Computed values

We ran TASK on a Si dangling bond (backed by two O and one Si) with Al in place of the Si near the interface of SiO2 on Si(001) (model 2) (0.9 Å deep in a-SiO₂, measured from interface 1) (remark: one site in one model; one charge is only metastable; the defect moves or rebonds away from this site; the carrier is trapped on other atoms nearby; the same calculation in HSE06 missed its lab check) and found that its ε(-1/-2) − E_VBM, Si is 1.25 eV.
We ran harmonic transition-state theory on r2SCAN+rVV10//rev-vdW-DF2 on surface reaction AlH(CH₃)* → AlH* + CH₃* over Al-terminated D0_23-ZrAl₃(110) (remark: the same calculation in rev-vdW-DF2 missed its lab check on barriers) and found that its 200 °C forward rate constant, log10(k/s⁻¹) is 6.1, its 300 °C forward rate constant, log10(k/s⁻¹) is 7.2, its 400 °C forward rate constant, log10(k/s⁻¹) is 8.0 and its log10 of the reverse reaction rate per site in s⁻¹ at unit coverages and 300 °C is 10.3.
We ran r2SCAN meta-GGA on an O atom (of a hydroxyl; neighbours In at 2.11 Å (which has 5 O), In at 2.17 Å (5 O); H at 0.974 Å; 0.97 Å from the defect) at interstitial H (charge -1; as a hydroxyl; nearest metals Ga at 2.5 Å, In at 2.7 Å, In at 2.8 Å, In at 3.2 Å and Ga at 3.2 Å) in amorphous 1:4:1 indium-gallium-zinc oxide (remark: such values missed their lab check; a learned potential made the glass; metals trap two of the electrons, and in HSE06 such forms are almost never as stable as charge +1; the sign means little, as η is near 1) and found that its C_Q(¹⁷O) is 6.65 MHz and its quadrupole asymmetry parameter η is 0.99.
We ran HSE06 ΔSCF on r2SCAN+rVV10 geometries on an O atom (in a molecule with no bond to the surface; bonded to S; one of 2 alike) of intact adsorbed MeSO3H on amorphous HfO₂ with 6.7 OH groups/nm² (adsorbate coverage of 0.84 per nm²) (remark: its lab check passed, but had no case like this; one small patch, and a learned potential made the glass; at best metastable, as a reacted form is lower) and found that its O 1s core-level binding energy (CLBE, from the surface's pre-adsorption vacuum level, aligned to one measured peak) is 536.81 eV and its O 1s core-level shift with respect to the substrate line is 2.46 eV.
We ran ωB97M-V/C-PCM//B3LYP-D4 with no outer waters on the aqueous equilibrium [As(C2O4)(OH)4]⁻ + C2H2O4 ⇌ [As(C2O4)2(OH)2]⁻ + 2 H2O (ligand, in any protonation state: oxalate) (remark: not checked against measurements, and ωB97M-V/SMD's mean absolute error on binding constants is 9.3 log units) and found that its log K at 25 °C is 3.8.
When tungsten diselenide (WSe₂) (#194) (2H structure, (0001)[21̄1̄0] shear strain applied, other strain components free to relax) is calculated with rev-vdW-DF2 (remark: the same calculation in r2SCAN+rVV10 missed its lab check), the ideal shear strength (first maximum of the true stress) is 0.57 GPa.
We ran r2SCAN meta-GGA on an In atom (bonded to 5 O; to 6 O without the defect; 2.88 Å from the defect) at interstitial H (charge -1; as H on metal; nearest metals In at 1.9 Å, In at 2.1 Å, In at 2.9 Å, In at 3.3 Å and In at 3.4 Å) in In₂O₃ in the amorphous phase (remark: such values missed their lab check, which had only other elements; a learned potential made the glass; usually not the lowest form at this charge) and found that its ¹¹⁵In quadrupole coupling C_Q (eQV_zz/h) is -181 MHz and its quadrupole asymmetry parameter η is 0.45.
We ran RPBE on r2SCAN+rVV10 geometries on a shorted capacitor of tetragonal (P4mm) PbZr0.5Ti0.5O3 (001) between Al(001) electrodes (16 cation planes thick, ending in (Zr,Ti)O2 below and PbO above, ordered alloy, fcc Al strained to fit the film, abrupt single-domain model, polarized toward the top interface) (remark: not checked against measurements; an electrode reconstructed; carriers spilled into the film in r2SCAN+rVV10, so barriers and fields reflect a pinned band edge, not the interface) and found that its out-of-plane electric field E_film (negative if opposed to the polarization P) is 2.7 MV/cm.
We ran HSE06-D3(BJ)//r2SCAN+rVV10 on the etch step (*Ge)GeF3 → *GeF + GeF2(g) (GeF2 leaving; once the site has reacted with 2 HF) on H-Ge(110) surface with each top Ge atom singly terminated (1.36 nm² slab model) (remark: its k-points omit Γ, so the gap may be too wide; may include the relief of strain in an etched pit) and found that its calculated Eg (thin slab with surface states, after the step, any gaseous product desorbed) is 2.49 eV, its highest occupied energy level of the slab relative to vacuum after the reaction step and removal of any gaseous product is -5.26 eV and its lowest unoccupied energy level of the slab relative to vacuum after the reaction step and removal of any gaseous product is -2.77 eV.
We ran DD-r2SCAN on a Sn substitutional on Hf in hafnon (hafnium orthosilicate) (total magnetization (μB): 1 for q = -1, 0 for q = -2) (remark: one charge is never the lowest (negative U); such values missed their lab check) and found that its lattice relaxation energy in charge state -1, starting from the relaxed structure of charge state -2 is 1.37 eV, its dimensionless Huang–Rhys coupling constant S for the defect relaxing in charge state -1 from its charge -2 geometry is 27, its effective harmonic phonon energy of the q = -1 potential energy curve in the -1/-2 configuration coordinate diagram is 45 meV, its lattice relaxation energy in charge state -2, starting from the relaxed structure of charge state -1 is 1.39 eV, its dimensionless Huang–Rhys coupling constant S for the defect relaxing in charge state -2 from its charge -1 geometry is 29 and its effective harmonic phonon energy of the q = -2 potential energy curve in the -1/-2 configuration coordinate diagram is 42 meV.
When a Si atom (in Cl2Si; bonded to 2 Cl, and to Cl and Si of the surface) of reacted SiCl2 (turned into Cl3Si (with Cl from the slab, on Si)) on 2×1-reconstructed Si(100) slab with both atoms of every dimer singly Cl-terminated (adsorbate coverage of 0.85 per nm²) is calculated with HSE06 ΔSCF on r2SCAN+rVV10 geometries (remark: its lab check passed, but had no case like this; other products may be lower), the Si 2p3/2 core-level binding energy (CLBE, from the surface's pre-adsorption vacuum level, aligned to one measured peak) is 107.82 eV and the Si 2p3/2 core-level shift with respect to the substrate line is 2.75 eV.
We ran DD-r2SCAN on a pair made of a C substitutional on O and Na in an interstitial position in alpha-quartz silicon dioxide (#154) (most stable configuration of each charge state) (remark: not checked against measurements) and found that its lowest principal value of the force dipole tensor at defect charge q = -1, Fermi level at the top of the valence band (positive when it dilates the crystal) is 1.4 eV, its middle principal elastic dipole moment at charge -1, Fermi level at VBM (sign convention: positive expands the crystal) is 5.5 eV and its largest eigenvalue of the defect force-dipole tensor at charge -1, with the Fermi level at the valence band edge (positive when the defect expands the lattice) is 10.5 eV.